Computed values

* the reaction CH3CH(CH3)OH* → CH3C(CH3)OH* + H* on Ru(0001) precovered with 11.8 F per nm², 1.02 nm² cell: harmonic transition-state theory on RPBE//rev-vdW-DF2 (remark: the barrier may be too high, as the path starts above the reactants' lowest state; the barrier may be too low, as DFT didn't follow the whole path; any barrier to entering the layer is left out; may be too fast, as any rise to the separated fragments isn't counted) log10 of the reaction probability per collision from the gas (300 °C, if the layer doesn't block it) -13.3
* amorphous In-Zn-O with In:Zn = 1:2, O atom (bonded to 2 In and 2 Zn; 2.59 Å from the defect) at interstitial H (charge +1; as a hydroxyl; nearest metals Zn at 2.3 Å, In at 2.7 Å, Zn at 2.8 Å, In at 2.9 Å and Zn at 3.0 Å): LAK on r2SCAN geometries (remark: such values missed their lab check; a learned potential made the glass; includes a lasting rearrangement of the glass) quadrupole coupling C_Q of ¹⁷O -1.34 MHz
* wurtzite GaN (P6_3mc), Be_Ga–Ca_Ga center, lowest-energy configuration for each charge state: DD-r2SCAN (remark: not checked against measurements) transition level above valence band (0/-1) 0.79 eV, pressure coefficient of the transition level's height above the valence band (0/-1) -2 meV/GPa, pressure coefficient of the transition level's depth below the conduction band (0/-1) 40 meV/GPa
* clean Re(0001), ordered monolayer of the phosphonic acid C6H7O3P (R-PO(OH)2 → RPO3H* + ½ H2, R = phenyl), grafting density 4.36 molecules/nm², 2 per simulation cell: r2SCAN+rVV10 on rev-vdW-DF2 geometries (remark: not checked against measurements) reaction energy per molecule (from the uncoated surface and the gas, negative if favourable) -2.92 eV, work function of the uncoated surface 5.17 eV
* α-cristobalite SiO2(101) with 4.9 single silanols per nm², C atom (in C5CrO5; bonded to O and Cr; C-O 1.15 Å, C-Cr 1.83 Å) of the adsorbed product of the step Cr(CO)6 → Cr(CO)5* + CO, coverage 0.61 per nm²: r2SCAN on r2SCAN+rVV10 geometries (remark: the product may have lower forms; less sure, as electrons probably drifted into a level that the hole pulls down) Bader charge of C (with the core hole, counting its charge) 0.30 e, adsorbate's gain of Bader electrons with the core hole (which overstates the charge transfer) 0.09
* subsurface interstitial S under the stepped Mo(321) surface, 1.8 S atoms/nm², most stable site 2.15 to 4.3 Å deep: rev-vdW-DF2 (remark: this method missed its lab check on pure metals; metastable, as a structure with a displaced host atom lies over 1 eV lower) absorption energy (S taken from gaseous H2S minus H2, negative if exothermic) 3.42 eV, energy relative to S on the surface 6.38 eV
* equilibrium [CeF4(H2O)3]⁻ ⇌ [CeF4(OH)(H2O)]²⁻ + H2O + H⁺ in aqueous solution: LC-ωPBE-D3(BJ)/SMD//B3LYP-D4 with no outer waters and a literature proton hydration energy (remark: the same calculation in ωB97M-V/SMD missed its lab check; the method's mean absolute error on like measurements is 4.1 log units) pKa at 25 °C 15.2
* Zn impurity at the Σ7 (321)[-111] symmetric tilt grain boundary of face-centered cubic Rh, replacing the least crowded rhodium atom, one solute atom for every 0.81 nm²: r2SCAN meta-GGA (remark: this method missed its lab check) segregation energy from a substitutional site in bulk Rh (negative if bound) -0.05 eV
* Si(111) surface whose outermost atoms are each bonded to one terminal H, ordered monolayer of the alkene C13H24 (Si-H* + R-CH=CH2 → Si-CH2CH2R*, R = undec-10-enyl), grafting density 5.21 molecules/nm², 2 per simulation cell: rev-vdW-DF2 (remark: this kind of calculation missed its lab check; such changes were mostly too negative) change in work function on coating (the step in the vacuum level, with no band bending) -0.57 eV
* hexagonal La2O3 (P-3m1), O_i center, charge 0, at a 6-fold site of O, Ci but nearly C2h symmetry, local vibrational mode: the only one, mainly a stretch of O-O: HSE06 at r2SCAN's lattice (remark: its lab check passed, but had no case like this) harmonic wavenumber 1025 cm-1
* Ga vacancy plus added H near the amorphous HfO2/amorphous InGaZnO4 interface, 1.0 Å deep in a-InGaZnO4, measured from interface 1: r2SCAN meta-GGA (remark: one site in one model; its depth differs with its charge; this method missed its lab check) O-H bond length (charge state +1) 0.990 Å, harmonic O-H stretch wavenumber (charge state +1) 3210 cm-1, anharmonic O-H stretch wavenumber (charge state +1) 2869 cm-1, harmonic O-D stretch wavenumber (charge state +1) 2337 cm-1, anharmonic O-D stretch wavenumber (charge state +1) 2159 cm-1
* bixbyite In2O3, N_O–V_In center, charge +1, spin 1/2, on the In site with 6 O at a mean 2.19 Å, about C1 symmetry, nucleus: In with 6 O at 2.11 to 2.39 Å, 3.55 Å from the atom with the most spin: PBEsol on HSE06 geometries (remark: this charge is never the stable one; the isotropic part lacks core polarization) isotropic ¹¹⁵In hyperfine coupling a 64.1 MHz, axial ¹¹⁵In hyperfine coupling b (A∥ = a + 2b) 1.63 MHz
* corundum (Al2O3), C_O–Cu_i center, charge +1, spin 1, about C1 symmetry, nucleus: Al with 5 O at 1.83 to 2.03 Å and 1 C at 2.11 Å, 2.11 Å from the atom with the most spin: HSE06 hybrid DFT quadrupole coupling eQVzz/h of ²⁷Al -4.29 MHz, field-gradient asymmetry η 0.07, net spin on the atom (in its Voronoi cell) 0.060 electrons, net s spin on the atom (in its PAW sphere) 0.010 electrons, net p spin on the atom (in its PAW sphere) 0.020 electrons, net d spin on the atom (in its PAW sphere) 0.012 electrons
* rutile MgF2 (P4_2/mnm), Ag_i center: DD-RSH-CAM (remark: a lower state may be missing; less sure for a partly filled d or f shell; the host's gap may be too wide; the guest may have taken a host atom's site; this method missed its lab check) transition level above valence band (+2/+1) 5.22 eV, transition level below conduction band (+2/+1) 8.99 eV, transition level above valence band (+1/-1) 11.09 eV, transition level below conduction band (+1/-1) 3.13 eV
* amorphous Ga2O3, O atom (bonded to 3 Ga; 2.46 Å from the defect) at an O vacancy holding one H (charge -1; as H on metal; the missing O was bonded to 3 Ga; nearest metals Ga at 1.4 Å, Ga at 1.7 Å, Ga at 2.1 Å, Ga at 3.1 Å and Ga at 3.5 Å): r2SCAN meta-GGA (remark: not checked against measurements; a learned potential made the glass; metals trap two of the electrons; without the cell's charged background, about 0.2 eV higher per unit of positive charge; with the core hole its sign may differ) initial-state O 1s binding-energy shift (relative to its element's mean in the defect-free film) -0.24 eV, initial-state O 1s binding-energy shift (relative to the same atom without the defect) -0.46 eV
* amorphous In-Zn-O with In:Zn = 2:1, O atom (bonded to 3 In and 1 Zn; 3.99 Å from the defect) at interstitial H (charge -1; as H on metal; nearest metals In at 1.9 Å, In at 2.0 Å, In at 2.2 Å, In at 3.0 Å and Zn at 3.3 Å): HSE06 on r2SCAN geometries (remark: such values missed their lab check; a learned potential made the glass; usually not the lowest form at this charge; includes a lasting rearrangement of the glass) quadrupole coupling C_Q of ¹⁷O -3.59 MHz
* Si dangling bond with three N back-bonds where As replaces the Si, near the Si3N4/Al0.25Ga0.75N interface on the polar faces, depth 1.0 Å in a-Si3N4 from interface 2 with the N face (000-1) of Al0.25Ga0.75N: HSE06 hybrid DFT (remark: one site in one model; this method missed its lab check) transition level above valence band of Al0.25Ga0.75N (0/-1) 3.50 eV
* a free-standing (001) film of 6 cation layers cut from polar orthorhombic (Pca21) Hf0.5Zr0.5O2, polar axis c, Hf and Zr in alternate planes, at +1.5% biaxial strain, bare, faces named by its polarization as cut: HSE06 on r2SCAN+rVV10 geometries (remark: not checked against measurements; the film left that phase as it relaxed, and what it became depends on the search; the k-mesh can miss a band edge) electron affinity (polarization's positive face) 2.86 eV, electron affinity (polarization's negative face) 2.86 eV
* 0/−1 couple of [TiCl3(OH)(H2O)2] in water: ωB97M-V/SMD//B3LYP-D4 with no outer waters and a literature proton hydration energy (remark: this method missed its lab check; the method's mean absolute error on like measurements is 0.49 V) standard reduction potential vs SHE 0.39 V
* Nb4N3 (I4/mmm), Si_Nb center, lowest of the nonequivalent sites, elemental-reference or zero-vacancy-energy bounds for the rich limits, equilibrium with other compounds disregarded: RPBE on r2SCAN geometries (remark: not checked against measurements) solution energy (Nb-rich, Si from bulk Si) 2.83 eV, solution energy (N-rich, Si from bulk Si) 1.45 eV
* h-BN (P63/mmc), Al on B's site next to Be on B's site, at the measured lattice, charge +1, spin 1, about C1 symmetry, nucleus: N with 1 B at 1.42 Å, 1 Be at 1.58 Å and 1 Al at 1.79 Å, with the most spin: HSE06 hybrid DFT principal ¹⁴N hyperfine value (smallest in size) -6.71 MHz, principal ¹⁴N hyperfine value (middle in size) -7.03 MHz, principal ¹⁴N hyperfine value (largest in size) 45.4 MHz, core-polarization part of the isotropic ¹⁴N hyperfine coupling -17.5 MHz
* zinc-blende InP, Sn_In–H_i center, charge 0, C3v symmetry, local vibrational mode: the 2nd highest of 4, a bend or wag of H across its bond to P, 2-fold degenerate: r2SCAN meta-GGA share of the mode's kinetic energy (on the defect's H) 0.97, share of the mode's kinetic energy (on a P 1.44 Å from the defect's H) 0.03
* Hf2Si2O5N2 glass, one H2 molecule, deepest energy well in a single cell, centered 2.58 Å from the closest atom of the undisturbed matrix, with a closest contact of 2.39 Å between H and O: PBE0-D3(BJ) on r2SCAN+rVV10 geometries (remark: not checked against measurements; a learned potential made the glass) solution energy (from the free gas, negative if bound) -0.05 eV
* reorganized form of the bare monoclinic ZrO2 (001) facet after HBr adsorption to a coverage of 11.2 nm⁻², 1.07 nm² slab cell: r2SCAN+rVV10 (remark: a rebuilt layer, which a real surface needn't reach) number of broken back bonds in the cell 10